Q: What does DFT-r2SCAN give for KAl(BH₄)₄ in No. 70?
A: The electron mass (along c) is 0.92 m_e, the electron mass (along a) is 1.4 m_e and the electron mass (along b) is 3.1 m_e.

Q: What does r²SCAN+rVV10 give for ReC₂O₂I₂ in No. 148?
A: The bulk over shear modulus is 1.71, the longitudinal sound speed is 1.90 km/s, the transverse sound speed is 1.09 km/s, the mean sound speed is 1.21 km/s, the Debye temperature is 125 K and the minimum lattice thermal conductivity is 0.27 W/(m K).

Q: What does r²SCAN shifted to the HSE06 gap+SOC give for Na3Th2NpN6 in C2/m?
A: The refractive index at 589 nm (perpendicular to the ab plane) is 2.44, the refractive index at 589 nm (along a) is 3.05 and the refractive index at 589 nm (along b) is 3.09.

Q: What does DFT-r2SCAN give for Ba3Sr2Al5Sn in P-6m2?
A: The resistivity times mean free path along worst axis is 67.2 ×10⁻¹⁶ Ω m².

Task: estimate the DFT-r2SCAN result for La₄Rh₇Sb₆ in No. 229.
Answer: bulk modulus 113 GPa

Task: estimate the r²SCAN+rVV10 result for Rb₂SnI₅ in No. 8.
Answer: field gradient Vzz (Rb) -2.21 ×10²¹ V/m², field gradient's asymmetry (Rb) 0.43, quadrupole coupling size (Rb) 7.14 MHz, highest NQR line (Rb) 3.68 MHz, field gradient Vzz (Sn) -4.82 ×10²¹ V/m² and field gradient's asymmetry (Sn) 0.38

Task: estimate the DFT-r2SCAN result for RbH4Cl in Pmmn.
Answer: electron density of states mass 0.95 m_e, effective density of conduction states at 300 K 2.3e+19 per cm³, distance to the next conduction band 0.89 eV, hole mass 4.0 m_e, hole density of states mass 5.6 m_e and effective density of valence states at 300 K 3.3e+20 per cm³

Q: What does DFT-r2SCAN give for Sc₄Zn₂InGa in No. 166?
A: The net magnetic moment is 0.00 μB/atom.